At the HSE06 hybrid DFT level, Sr2ZrPbO6 (P2_1/c, No. 14) (remark: doubtful: it includes the strain energy of another functional's geometry) shows an enthalpy of mixing ΔH_mix from the Pnma end members SrZrO3 and SrPbO3 of -0.394 meV per atom.